{"compound": "diamond cubic Si", "space_group": "Fd-3m", "system": "interstitial Au, charge +1, no free-carrier scattering, 1e20 defects/cm³", "method": "PBEsol (partly with r2SCAN force constants) + T-matrix and Boltzmann transport", "remark": "the same calculation in r2SCAN missed its lab check on dopants that give free carriers; from a small supercell, whose images affect the defect strongly; rough, as an atom is too loosely held to be harmonic", "kL (T = 300 K, boundary scattering length 20 nm) [W/m·K]": 10.8, "kL (T = 300 K, boundary scattering length 100 nm) [W/m·K]": 18.5, "kL (T = 300 K, boundary scattering length 1000 nm) [W/m·K]": 25.4}
{"compound": "cubic In2O3", "system": "silicon substitutional on indium, S6 site of the In sublattice, net charge +1, ignoring scattering by free electrons and holes", "method": "PBEsol (partly with r2SCAN force constants) + T-matrix and Boltzmann transport", "remark": "the same calculation in r2SCAN missed its lab check on dopants that give free carriers; the defect's scattering is probably a little low", "lattice heat conductivity for 1 × 10¹⁷ defects per cubic centimetre at room temperature [W/m·K]": 12.8, "lattice thermal conductivity at room temperature for a defect concentration of 1 × 10¹⁸ cm⁻³ [W/m·K]": 12.8, "lattice thermal conductivity at room temperature for a defect concentration of 1 × 10¹⁹ cm⁻³ [W/m·K]": 12.7, "300 K lattice thermal conductivity at a defect density of 1E20 cm-3 [W/m·K]": 11.8, "phonon thermal conductivity at room temperature and a defect density of 1 × 10²¹ cm⁻³ [W/m·K]": 8.32}
{"compound": "zinc-blende InP", "system": "beryllium substitutional on indium, -1 charge state, 1 × 10²⁰ defects per cm³, excluding phonon scattering by free carriers", "method": "r2SCAN + T-matrix and Boltzmann transport", "remark": "this method missed its lab check on dopants that give free carriers; the defect's scattering is probably a little low", "lattice thermal conductivity κL at room temperature including only the force-constant perturbation of the defect [W/m·K]": 42.4}
{"compound": "diamond-cubic Ge", "system": "rhenium on a lattice site, -1 charge state, 1 × 10²⁰ defects per cm³, excluding phonon scattering by free carriers", "method": "r2SCAN + T-matrix and Boltzmann transport", "remark": "this method missed its lab check on dopants that give free carriers", "phonon thermal conductivity at room temperature with the defect's mass mismatch but unchanged force constants [W/m·K]": 40.9, "lattice thermal conductivity κL at room temperature including only the force-constant perturbation of the defect [W/m·K]": 48.9}
{"compound": "ZnInGaO4", "space_group": "R3m", "system": "beryllium substitutional on zinc, ordered model, charge q = 0, n_def = 1×10²⁰ cm⁻³", "method": "r2SCAN + T-matrix and Boltzmann transport", "remark": "this method missed its lab check; the real, disordered material conducts heat much less well", "phonon thermal conductivity normal to the c-axis at room temperature [W/m·K]": 24.2, "lattice contribution to the thermal conductivity in the c direction at room temperature [W/m·K]": 18.5}
{"compound": "rutile SnO2", "space_group": "P42/mnm", "system": "Au on Sn's site, charge +1, no free-carrier scattering, 1e20 defects/cm³", "method": "r2SCAN + T-matrix and Boltzmann transport", "remark": "this method missed its lab check on dopants that give free carriers; the defect's scattering is probably a little low", "phonon thermal conductivity normal to the c-axis at room temperature [W/m·K]": 34.2, "lattice contribution to the thermal conductivity in the c direction at room temperature [W/m·K]": 50.5}
{"compound": "β-Ga2O3", "space_group": "C2/m", "system": "interstitial Fe, charge +1, 3 unpaired electrons, no free-carrier scattering, 1e20 defects/cm³, averaged over directions", "method": "r2SCAN + T-matrix and Boltzmann transport", "remark": "this method missed its lab check on dopants that give free carriers; the defect's scattering is probably a little low; leaves out scattering by the defect's spin or reorientation; rough, as an atom is too loosely held to be harmonic", "kL (T = 300 K, boundary scattering length 20 nm) [W/m·K]": 5.19, "kL (T = 300 K, boundary scattering length 100 nm) [W/m·K]": 7.95, "kL (T = 300 K, boundary scattering length 1000 nm) [W/m·K]": 11.5}
{"compound": "cubic BAs", "system": "tin substitutional on arsenic, -1 charge state, 1 × 10²⁰ defects per cm³, excluding phonon scattering by free carriers", "method": "r2SCAN + T-matrix and Boltzmann transport", "remark": "this method missed its lab check on dopants that give free carriers", "phonon thermal conductivity at room temperature with the defect's mass mismatch but unchanged force constants [W/m·K]": 234, "lattice thermal conductivity κL at room temperature including only the force-constant perturbation of the defect [W/m·K]": 452}
{"compound": "zinc-blende InAs", "space_group": "F-43m", "system": "Sn on As's site, charge -1, no free-carrier scattering, 1e20 defects/cm³", "method": "r2SCAN + T-matrix and Boltzmann transport", "remark": "this method missed its lab check on dopants that give free carriers; the host's gap nearly or wholly closes in this functional", "phonon thermal conductivity at room temperature with the defect's mass mismatch but unchanged force constants [W/m·K]": 22.0}
{"compound": "3C-SiC", "space_group": "F-43m", "system": "Y on C's site, charge +3, Y relaxed off the site, no free-carrier scattering", "method": "PBEsol (partly with r2SCAN force constants) + T-matrix and Boltzmann transport", "remark": "the same calculation in r2SCAN missed its lab check on dopants that give free carriers; the defect's scattering is probably a little low; may not be converged in the phonon mesh; from a small supercell, whose images affect the defect strongly", "lattice heat conductivity for 1 × 10¹⁷ defects per cubic centimetre at room temperature [W/m·K]": 479, "lattice thermal conductivity at room temperature for a defect concentration of 1 × 10¹⁸ cm⁻³ [W/m·K]": 452, "lattice thermal conductivity at room temperature for a defect concentration of 1 × 10¹⁹ cm⁻³ [W/m·K]": 325, "300 K lattice thermal conductivity at a defect density of 1E20 cm-3 [W/m·K]": 136}
{"compound": "2H-AlN", "system": "germanium substitutional on aluminum, direction-averaged, defect charge -1, carrier-phonon scattering not included", "method": "HSE06 (partly with r2SCAN force constants) + T-matrix and Boltzmann transport", "remark": "the same calculation in r2SCAN missed its lab check on dopants that give free carriers; the defect's scattering is probably a little low", "lattice heat conductivity for 1 × 10¹⁷ defects per cubic centimetre at room temperature [W/m·K]": 337, "lattice thermal conductivity at room temperature for a defect concentration of 1 × 10¹⁸ cm⁻³ [W/m·K]": 319, "lattice thermal conductivity at room temperature for a defect concentration of 1 × 10¹⁹ cm⁻³ [W/m·K]": 244, "300 K lattice thermal conductivity at a defect density of 1E20 cm-3 [W/m·K]": 105, "phonon thermal conductivity at room temperature and a defect density of 1 × 10²¹ cm⁻³ [W/m·K]": 29.5}
{"compound": "zinc-blende GaAs", "space_group": "F-43m", "system": "hafnium substitutional on gallium, q = +1, without phonon-carrier scattering", "method": "r2SCAN + T-matrix and Boltzmann transport", "remark": "this method missed its lab check on dopants that give free carriers; the defect's scattering is probably a little low", "lattice heat conductivity for 1 × 10¹⁷ defects per cubic centimetre at room temperature [W/m·K]": 42.5, "lattice thermal conductivity at room temperature for a defect concentration of 1 × 10¹⁸ cm⁻³ [W/m·K]": 41.7, "lattice thermal conductivity at room temperature for a defect concentration of 1 × 10¹⁹ cm⁻³ [W/m·K]": 36.4, "300 K lattice thermal conductivity at a defect density of 1E20 cm-3 [W/m·K]": 22.1, "phonon thermal conductivity at room temperature and a defect density of 1 × 10²¹ cm⁻³ [W/m·K]": 8.66}